DFT results

ordered Hf₂In₂.₅Al₀.₅ (space group P4/m) | r²SCAN | ρλ along the worst axis 21.8 ×10⁻¹⁶ Ω m²
NaSrCoH₆ (space group F-43m) | r²SCAN | bandgap (r2SCAN, SOC not included) 2.51 eV
V2RuIr5 (space group Amm2) | r²SCAN | modulus of rigidity 196 GPa | Young's modulus 494 GPa | ν 0.26 | theoretical density 17.6 g/cm3 | hydrostatic bulk modulus 342 GPa | elastic anisotropy index Aᵁ 0.11
C₇H₈N₂ (space group I-4) | r²SCAN+rVV10 | E above hull 145 meV/atom | cohesive energy (E_coh) 4.90 eV per atom | theoretical density 1.32 g/cm3